Simulation summary

orthorhombic W₂B₃ in Imm2, orthorhombic, neutral missing W atom (8-fold site), 25-atom cell, B-rich; DFT-LDA (remark: doubtful: it includes the strain energy of another functional's geometry); formation energy: 3.20 eV
cubic CeMnNi₄ in F-43m, cubic, La at the Ce position, 1 in 4; r²SCAN; mean density of states in a window of roughly ±0.4 eV centred on E_F: 0.803 states/eV per atom; spin polarization around the Fermi energy: -49.49 %; total spin magnetic moment of the cell: 20.62 μ_B; maximum atom-resolved spin moment: 4.087 μ_B
tetragonal MgAg₂TiSe₄ in I-4, tetragonal; GGA-PBEsol; atomic volume: 25.3 Å3/atom
hexagonal WN₂ (10-11) in P6₄22, hexagonal, 11.9 Å film; optB88-vdW; CBM depth below vacuum: 5.12 eV
triclinic LiCN₄H₂O in P-1, triclinic; r2SCAN+D4 (remark: doubtful); electron band mass: 4.97 m_0
In₄S₅Br, 2D form, close pair; HSE (remark: doubtful); CBM depth below vacuum: 4.25 eV
Ir3Ni in Pmmm, neutral Ni-on-Ir antisite (next to 10 Ir and 2 Ni), 32-atom cell; r²SCAN; mean density of states in a window of roughly ±0.4 eV centred on E_F: 1.166 states/eV per atom
cubic MoAl (001) in Fd-3m, cubic, 4.6 Å film; HSE; work function: 3.90 eV
rhombohedral Zr₆AlO (11-20) in R-3, rhombohedral, 8.4 Å film; HISS; mean density of states in a window of roughly ±0.2 eV centred on E_F: 0.738 states/eV per atom
monoclinic MgCdSSe (010) in Cm, monoclinic, 10.4 Å film; PET-OMAD-S (machine-learned potential); surface energy per unit area: 0.41 J/m^2
monoclinic CoPtNi₃Al₃ in Pm, monoclinic; r2SCAN+rVV10; mean density of states in a window of roughly ±0.4 eV centred on E_F: 0.575 states/eV per atom
Al3As2Sb in P63mc, Sn substituting for As (site 1 of 2), 1 in 16; DSH; computed width of the largest electronic gap close to E_F: 1.064 eV; computed E_LUMO − E_HOMO: 0.000 eV
tetragonal Mn₆ZnGeN₂ in P4/mmm, tetragonal; GGA-PBEsol; mean density of states in a window of roughly ±0.4 eV centred on E_F: 0.783 states/eV per atom; spin polarization around the Fermi energy: -14.50 %; maximum atom-resolved spin moment: 1.364 μ_B
BaLaAgS3 in P21/m, neutral S vacancy (6-fold site), 24-atom cell; PBEsol+D3(BJ); computed width of the largest electronic gap close to E_F: 0.857 eV; computed E_LUMO − E_HOMO: 0.857 eV
ZrPtZn2 in F-43m, (110) surface, 8.9 Å film; GGA-PBEsol; work function: 4.19 eV
monoclinic TeSe₂ in C2, monoclinic, neutral missing Se atom, 24-atom cell, Te-rich; r2SCAN+rVV10 (remark: doubtful: it includes the strain energy of another functional's geometry); formation energy: 1.13 eV
triclinic BaBi₂F₁₂ in P-1, triclinic, 2D form, 1 layer; PBEsol+D3(BJ); ionization potential: 10.26 eV
monoclinic Li₅AuO₄ in C2/m, monoclinic, P at the O position, 1 in 16; r²SCAN; total spin magnetic moment of the cell: 1 μ_B; maximum atom-resolved spin moment: 0.407 μ_B
hexagonal Zr₅RuSb₃ in P6₃/mcm, hexagonal, Ge at the Sb position, 1 in 12; BEEF-vdW; mean density of states in a window of roughly ±0.4 eV centred on E_F: 0.717 states/eV per atom
Ta3Nb5P8 in Cm; GGA-PBEsol; mean density of states in a window of roughly ±0.4 eV centred on E_F: 0.216 states/eV per atom
monoclinic Sc₂Al₃Ge₂ (100) in C2/m, monoclinic, 14.4 Å film; r²SCAN; nearest-neighbor distance averaged over all atoms: 2.661 angstrom; film thickness (nucleus to nucleus): 13.06 angstrom; shortest interatomic distance: 2.464 angstrom
orthorhombic Mg₂OS in Pmmn, orthorhombic, P at the S position, 1 in 8; HSE; computed width of the largest electronic gap close to E_F: 2.445 eV; computed E_LUMO − E_HOMO: 1.246 eV; total spin magnetic moment of the cell: 1 μ_B; maximum atom-resolved spin moment: 0.444 μ_B
Ba2InO4 in I4/mmm, (001) surface, 13.1 Å film; mBEEF; mean density of states in a window of roughly ±0.2 eV centred on E_F: 1.161 states/eV per atom
monoclinic Sr₂GeO₄ (010) in P2₁/m, monoclinic, 14.6 Å film; r²SCAN; nearest-neighbor distance averaged over all atoms: 1.962 angstrom; film thickness (nucleus to nucleus): 14.05 angstrom; shortest interatomic distance: 1.748 angstrom